Simulation summary

interstitial F in amorphous Ga-Zn oxide (Ga:Zn = 2:1), at a site where it rests at charge -1 as a fluoride ion, with F bonded to Ga at 1.84 Å, Ga at 2.22 Å, Fermi level at the conduction band minimum, against ½F2
functional: r2SCAN
remark: a learned potential made the glass; not checked against measurements; one site in one model
formation energy (charge -1): -3.37 eV

interstitial C near the SiO2/4H-SiC interfaces on both polar faces, 2.2 Å into the amorphous SiO2 from interface 2, the C face, (000-1), of 4H-SiC against SiO2, bonded to 2 O + 1 Si at charge +2, bonded to 1 O + 2 Si at charge -2, Fermi level at the VBM of 4H-SiC, against graphite
functional: HISS
remark: one site in one model; not checked against measurements
formation energy (charge +2): 2.66 eV
formation energy (charge -1): 7.94 eV
formation energy (charge -2): 12.67 eV

SiClI adsorbed on Si-terminated NiSi2(111)
functional: r2SCAN+rVV10//rev-vdW-DF2
remark: the same calculation in rev-vdW-DF2 missed its lab check; some starts fell apart, so it may be short-lived
formation energy (against HCl(g), SiH4(g), HI(g) and H2(g)): -2.01 eV

CHCHC adsorbed on N/Ti-terminated TiN(100)
functional: r2SCAN+rVV10//rev-vdW-DF2
remark: the same calculation in rev-vdW-DF2 missed its lab check
formation energy (against CH4(g) and H2(g)): 5.51 eV

SiH2 adsorbed on Mo(321)
functional: optB88-vdW//rev-vdW-DF2
remark: the same calculation in rev-vdW-DF2 missed its lab check; some starts fell apart, so it may be short-lived
formation energy (against SiH4(g) and H2(g)): -1.94 eV

Al(CH3CH(CH3)O)Cl adsorbed on Al-terminated γ-TiAl(110)
functional: RPBE//rev-vdW-DF2
remark: the same calculation in rev-vdW-DF2 missed its lab check
formation energy (against Al(s), CH4(g), H2O(g), HCl(g) and H2(g)): -0.22 eV

CH2NC(CH3)NC/δ-Ni2Si(100) (Ni-terminated, axes b < a < c)
functional: optB88-vdW//rev-vdW-DF2
remark: the same calculation in rev-vdW-DF2 missed its lab check
formation energy (against CH4(g), NH3(g) and H2(g)): 5.46 eV

N-for-O substitution in amorphous In-Ga oxide with 2 In to every 1 Ga, O site with Ga–O = 1.83 Å and In–O = 2.11, 2.19 Å before defect formation, E_F = E_CBM, chemical potentials from ½N2 and ½O2
functional: DD-PBE0
remark: a learned potential made the glass; not checked against measurements, and a related check on crystals missed; one site in one model
formation energy (charge +1): 5.90 eV
formation energy (charge -1): 3.95 eV